{"formula": "a-HfO₂ with an OH site density of 6.7 sites/nm²", "case": "reaction HfCl4 → HfCl3* + Cl* at a full inhibitor layer of butyl(dimethylamino)dimethylsilane (bound by SiMe2(nBu)(NMe2) + H* → SiC6H15* + C2H7N; 2.5 per nm²), 1.19 nm² surface unit cell, gas-phase pressure of 10 Pa", "xc": "transition-state theory on rev-vdW-DF2//r2SCAN+rVV10", "remark": "not checked against measurements; from a constrained structure, not a true saddle; in the adsorbed product the ligand only bridges to the surface; one patch of a glass that a learned potential made; other bonds change too; the top may be a constrained point on the way into the layer; the top of the way in, as none of the reaction's own was located; with estimated vibrations", "log10 of the backward rate constant (s⁻¹) at 250 °C": -9.9}
{"formula": "amorphous SiO2 with 4.1 OH per nm²", "case": "H2O adsorbed on a full inhibitor layer of butanoic acid (bound by nPrCOOH + OH* → C4H7O2* + H2O; 3.4 per nm²), 1.45 nm² cell, gas at 10 Pa", "xc": "transition-state theory on rev-vdW-DF2//r2SCAN+rVV10", "remark": "r2SCAN+rVV10 missed its lab check on layers' densities and losses; one patch of a glass that a learned potential made; the slab has a lower form", "log10 of the equilibrium fractional coverage by the intact molecule at 250 °C, ignoring reactions": -7.9}
{"formula": "clean (100)-oriented TiN surface", "case": "reaction C8H10N* + H2 → PhNMe2 + H* at a full inhibitor layer of N,N-dimethylaniline (bound by PhNMe2 → C8H10N* + ½ H2; 2.2 per nm²), slab cell with a surface area of 1.78 nm²", "xc": "r2SCAN+rVV10", "dTS(H–C) of the bond formed in the reaction [Å]": 1.51, "interatomic H–H distance at the TS for a bond that breaks [Å]": 0.93, "dTS(N–Ti) of the bond cleaved in the reaction [Å]": 2.42, "dTS(C–Ti) of the bond cleaved in the reaction [Å]": 2.40, "lower bound on the imaginary frequency of the transition state [1/cm]": 753, "ZPE contribution to the energy of the transition state measured from the separated reactants [eV]": 0.10}
{"formula": "amorphous Si₃N₄, surface groups: 4.3 NH₂/nm² + 4.3 NH/nm²", "case": "reaction Ru(tmm)(CO)3 → Ru(tmm)(CO)2* + CO (Ru(tmm)(CO)3 = tricarbonyl(trimethylenemethane)ruthenium) at a full inhibitor layer of pinacolborane (bound by HBpin + H* → BC6H12O2* + H2; 1.7 per nm²), less one molecule per cell,, 1.16 nm² surface unit cell, gas-phase pressure of 10 Pa", "xc": "transition-state theory on ωB97M-V//r2SCAN+rVV10", "remark": "not checked against measurements; its edge-sharing tetrahedra may be unusually reactive; one patch of a glass that a learned potential made; the slab has a lower form; with estimated vibrations", "Arrhenius activation energy for product desorption into the gas phase at 250 °C [eV]": 0.25, "log10 k in s⁻¹ for the product desorption step at 250 °C": 11.8}
{"formula": "clean W(110) surface", "case": "reaction Hf(NMe2)4 → Hf(NMe2)3* + NMe2* (Hf(NMe2)4 = tetrakis(dimethylamido)hafnium) at a full inhibitor layer of octylphosphonic acid (bound by OctPO3H2 → PC8H18O3* + ½ H2; 5.4 per nm²), 1.48 nm² surface unit cell, gas-phase pressure of 10 Pa", "xc": "transition-state theory on rev-vdW-DF2//r2SCAN+rVV10", "remark": "not checked against measurements; a surface atom is drawn up, over an unknown barrier; from a constrained structure, not a true saddle; its electronic state is in doubt; the final products' energy is unknown; the inhibitors move aside, over an unknown barrier; with estimated vibrations", "lg(r_net / s⁻¹) per site, competing pathways excluded, T = 150 °C": -188.2, "lg(r_net / s⁻¹) per site, competing pathways excluded, T = 250 °C": -153.6, "lg(r_net / s⁻¹) per site, competing pathways excluded, T = 350 °C": -130.1}
{"formula": "clean Cu(111) surface", "case": "TiI4 adsorbed on a full inhibitor layer of butanethiol (bound by BuSH → C4H9S* + ½ H2; 6.1 per nm²), less one molecule per cell,, 1.48 nm² surface unit cell, gas-phase pressure of 10 Pa", "xc": "transition-state theory on rev-vdW-DF2//r2SCAN+rVV10", "remark": "not checked against measurements; with estimated vibrations", "log10 of the equilibrium fractional coverage by the intact molecule at 400 °C, ignoring reactions": -8.7}
{"formula": "clean Mo(110) surface", "case": "Mo(CO)6 adsorbed on a full inhibitor layer of hexanethiol (bound by HexSH → C6H13S* + ½ H2; 5.9 per nm²), less one molecule per cell,, slab cell with a surface area of 1.54 nm²", "xc": "rev-vdW-DF2//r2SCAN+rVV10", "remark": "not checked against measurements; the reference layer relaxed to a lower form", "ΔE_ads for the molecularly adsorbed state (negative = stable) [eV]": -0.22}
{"formula": "a-Al₂O₃ with an OH site density of 7.2 sites/nm²", "case": "H2 adsorbed on a full inhibitor layer of 2,2,6,6-tetramethyl-3,5-heptanedione (enol) (bound by Hthd + OH* → C11H19O2* + H2O; 1.8 per nm²), 1.11 nm² surface unit cell, gas-phase pressure of 10 Pa", "xc": "transition-state theory on ωB97M-V//r2SCAN+rVV10", "remark": "r2SCAN+rVV10 missed its lab check on layers' densities and losses; one patch of a glass that a learned potential made; the slab has a lower form", "log10 of the equilibrium fractional coverage by the intact molecule at 250 °C, ignoring reactions": -7.7}
{"formula": "amorphous Ta2O5 with 4.7 OH per nm², carrying the product of O-H* + MoO2(acac)2 → O-MoO2(acac)* + Hacac", "case": "reaction MoO2(acac)* + H2 → MoHO2* + Hacac, 1.27 nm² cell", "xc": "ωB97M-V//r2SCAN+rVV10", "remark": "not checked against measurements; one patch of a glass that a learned potential made; the precursor's own reaction is doubtful; the reference surface relaxed to a lower form; the slab has a lower form", "activation energy from the adsorbed state [eV]": 1.55, "TS energy relative to separated reactants [eV]": 1.42, "energy of the adsorbed products relative to the separated reactants [eV]": -0.14, "net reaction energy with reactants and products at infinite separation [eV]": 1.56, "desorption energy E_des of the gas-phase product [eV]": 1.70}
{"formula": "hydroxylated monoclinic ZrO2(-111), with 4.5 bridging OH per nm², carrying the product of Mo(C6H6)2 → Mo(C6H6)* + C6H6", "case": "reaction Mo(C6H6)* + H2 → Mo(H2)* + C6H6 (with the co-reactant's H-H bond parted), 1.33 nm² cell", "xc": "r2SCAN+rVV10", "remark": "not checked against measurements; the precursor's own reaction is doubtful", "net reaction energy with reactants and products at infinite separation [eV]": 2.23, "net reaction energy with reactants and products at infinite separation and the surface annealed [eV]": 1.76}
{"formula": "(0001)-oriented Ru with a (2×2) superstructure of hcp-bound O (one O per four surface Ru atoms)", "case": "reaction HfCl4 → HfCl3* + Cl* at a full inhibitor layer of (dimethylamino)trimethylsilane (bound by SiMe3(NMe2) → SiC3H9* + C2H6N*; 1.1 per nm²), less one molecule per cell,, 1.76 nm² surface unit cell, gas-phase pressure of 10 Pa", "xc": "transition-state theory on rev-vdW-DF2//r2SCAN+rVV10", "remark": "not checked against measurements; the product can fall back, so it assumes a further step that takes 1 s; with estimated vibrations", "lg(r_net / s⁻¹) per site, competing pathways excluded, T = 150 °C": -2.8, "lg(r_net / s⁻¹) per site, competing pathways excluded, T = 250 °C": -2.2, "lg(r_net / s⁻¹) per site, competing pathways excluded, T = 350 °C": -1.8}
{"formula": "clean (001) surface of C54-TiSi₂", "case": "reaction C4H7O* + H2O → butanal + OH* at a full inhibitor layer of butanal (bound by butanal → C4H7O* + H*; 3.8 per nm²), slab cell with a surface area of 1.57 nm²", "xc": "rev-vdW-DF2//r2SCAN+rVV10", "remark": "r2SCAN+rVV10 missed its lab check on layers' densities and losses; the slab has a lower form", "energy of the adsorbed products relative to the separated reactants [eV]": -0.94, "net reaction energy with reactants and products at infinite separation [eV]": 0.33, "desorption energy E_des of the gas-phase product [eV]": 1.28}
{"formula": "Si(110):H with one Si–H bond per top-layer atom", "case": "reaction Si-H* + Ru(tmm)(CO)3 → Si-Ru(CO)3(tmm·H)* (Ru(tmm)(CO)3 = tricarbonyl(trimethylenemethane)ruthenium), slab cell with a surface area of 1.25 nm²", "xc": "optB88-vdW//r2SCAN+rVV10", "remark": "r2SCAN+rVV10 missed its lab check on barriers; from a constrained structure, not a true saddle", "activation energy from the adsorbed state [eV]": 1.66, "TS energy relative to separated reactants [eV]": 1.15}
{"formula": "hydroxylated wz-ZnO(0001) slab with a bridging OH surface density of 5.6 nm⁻²", "case": "reaction [C4H9S]* + Hf(NMe2)4 → NMe2* + [C4H9S]Hf(NMe2)3 (Hf(NMe2)4 = tetrakis(dimethylamido)hafnium) at a full inhibitor layer of butanethiol (bound by BuSH + OH* → C4H9S* + H2O; 5.5 per nm²), 1.44 nm² surface unit cell, gas-phase pressure of 10 Pa", "xc": "transition-state theory on r2SCAN+rVV10", "remark": "not checked against measurements; from a constrained structure, not a true saddle; the polar slab has an unscreened field; with estimated vibrations", "Arrhenius activation energy of the reaction from the adsorbed state at 250 °C [eV]": 6.51, "log10 of the first-order pre-exponential factor for reaction of the adsorbed species in s⁻¹ at 250 °C": 7.7, "log10 of the surface reaction rate constant relative to the adsorbed state, k in s⁻¹, T = 250 °C": -55.1, "log10 of the probability of reaction per gas-surface collision at 250 °C": -69.8}
{"formula": "GaN(0001), with OH on three in four of the top Ga atoms and H2O on the rest", "case": "reaction MoF6 → MoF5* + F*, 1.05 nm² cell", "xc": "HSE06-D3(BJ)//r2SCAN+rVV10", "remark": "not checked against measurements; other bonds change too; the polar slab has an unscreened field; the slab has a lower form", "reaction energy before product desorption, relative to the separated reactants, with the surface annealed [eV]": -1.96}
{"formula": "amorphous Si₂N₂O surface terminated with 1.7 NH₂, 3.4 OH and 3.4 NH groups per nm²", "case": "reaction O-H* + Hf(NMe2)4 → O-Hf(NMe2)3* + HNMe2 (Hf(NMe2)4 = tetrakis(dimethylamido)hafnium) at a full inhibitor layer of (dimethylamino)trimethylsilane (bound by SiMe3(NMe2) + H* → SiC3H9* + C2H7N; 2.5 per nm²), less one molecule per cell,, slab cell with a surface area of 1.18 nm²", "xc": "r2SCAN+rVV10", "remark": "one patch of a glass that a learned potential made; the slab has a lower form", "TS bond length of the reacting H–N pair [Å]": 1.41, "TS bond length of the reacting Hf–O pair [Å]": 2.50, "TS bond length of the reacting O–H pair [Å]": 1.12, "TS bond length of the reacting Hf–N pair [Å]": 2.16}
{"formula": "OH-covered wurtzite CoO(0001) (5.7 bridging OH/nm²) as a model for the native oxide on Co", "case": "reaction MoO2Cl2 → MoO2Cl* + Cl* at a full inhibitor layer of acetylacetone (enol) (bound by Hacac + OH* → C5H7O2* + H2O; 2.8 per nm²), less one molecule per cell,, slab cell with a surface area of 1.40 nm²", "xc": "optB88-vdW//r2SCAN+rVV10", "remark": "not checked against measurements; from a constrained structure, not a true saddle; this method nearly closes the oxide's gap", "TS energy relative to separated reactants [eV]": -2.52, "ΔE‡ shift of the TS level by the inhibitor (inhibited − uninhibited, best site on each) [eV]": -0.24}
{"formula": "hydroxylated rutile SnO₂(110) carrying 4.7 terminal OH per nm² and 4.7 bridging OH per nm²", "case": "reaction O-H* + RuCp2 → O-Ru(C5H5)* + CpH (RuCp2 = bis(cyclopentadienyl)ruthenium), slab cell with a surface area of 1.29 nm²", "xc": "r2SCAN+rVV10", "remark": "other bonds change too; sensitive to the slab's thickness", "Ru-O distance of the bond formed in the reaction, in the product geometry [Å]": 2.12}
{"formula": "clean Co(0001) surface", "case": "reaction Ru(tmm)(CO)3 → C7H5O3Ru* + H* (by C-H scission; Ru(tmm)(CO)3 = tricarbonyl(trimethylenemethane)ruthenium) at a full inhibitor layer of trimethoxy(propyl)silane (bound by Si(nPr)(OMe)3 → SiC6H15O3* + ½ H2; 1.4 per nm²), slab cell with a surface area of 1.47 nm²", "xc": "optB88-vdW//r2SCAN+rVV10", "remark": "not checked against measurements; the inhibitors move aside, over an unknown barrier; the top may be a constrained point on the way into the layer", "TS energy relative to separated reactants [eV]": 0.06, "ΔE‡ shift of the TS level by the inhibitor (inhibited − uninhibited, best site on each) [eV]": 2.02}
{"formula": "bare Mo(110) versus amorphous HfO2 with 6.7 OH per nm²", "case": "initial uptake of tricarbonyl(cycloheptatriene)molybdenum with no inhibitor, precursor at 10 Pa", "xc": "transition-state theory on r2SCAN+rVV10 (no better than guessing on published processes)", "remark": "this method missed its lab check on sticking probabilities; first steps on ideal surfaces, not a film's selectivity; one patch of a glass that a learned potential made; the limits are for a further step that takes 1 s or no time; this approach missed its lab check on selectivity; uptake on HfO2 may be too low; uptake on Mo(110) may be too high", "lower limit of log10 r_uptake(Mo(110)) − log10 r_uptake(HfO₂) at 150 °C": 11.1, "upper estimate of log10 of the uptake rate on Mo(110) relative to HfO₂ at 150 °C": 12.2}
{"formula": "2×1 reconstruction of the Si₀.₅Ge₀.₅ (100) surface terminated with one hydrogen per dimerized atom", "case": "reaction MoCl5 → MoCl4* + Cl* (opening one of the surface's Si-Ge bonds), 1.22 nm² surface unit cell, gas-phase pressure of 10 Pa", "xc": "transition-state theory on rev-vdW-DF2//r2SCAN+rVV10", "remark": "this method missed its lab check on sticking probabilities; a higher saddle may lie on the way; its electronic state is in doubt; one random arrangement of the alloy; other bonds change too; with estimated vibrations", "log10 of the surface reaction rate constant relative to the adsorbed state, k in s⁻¹, T = 250 °C": 2.9}